tetragonal WGeSi (space group I4mm), +0.75% biaxial strain in the (100) plane / PBE+SOC / DOS near E_F (about ±0.2 eV) 0.176 states/eV per atom / Fermi velocity averaged over the Fermi surface 4.622 10⁵ m/s
monoclinic ordered PtSi0.25Ge0.75 (space group Pm) / optB88-vdW / DOS near E_F (about ±0.2 eV) 0.264 states/eV per atom
TiMoCN (space group P3m1), +1% uniaxial strain along [0001], other dimensions held / LDA / DOS near E_F (about ±0.2 eV) 0.896 states/eV per atom / Fermi velocity averaged over the Fermi surface 2.567 10⁵ m/s
tetragonal TaVTe8 (tantalum vanadium telluride) (space group P422), +3.6% biaxial strain in the (110) plane, other dimensions held / PBE / DOS near E_F (about ±0.2 eV) 0.287 states/eV per atom / spin polarisation near the Fermi level -4.03 % / highest spin moment of any atom 1.037 μ_B / energy relative to the unstrained structure 16.57 meV atom⁻¹ / ⟨σ_∥⟩ (tension positive) 2.260 GPa